Computed values

Crystal & System & Functional & Remark & Segregation energy from its most stable site in bulk Rh (negative if bound) (most stable site) [eV] \\
\hline
S at the Σ7 (321) symmetric tilt boundary with a [-111] tilt axis in fcc rhodium & areal solute density 1.23 atoms/nm² & RPBE & the same calculation in r2SCAN missed its lab check & -1.42 \\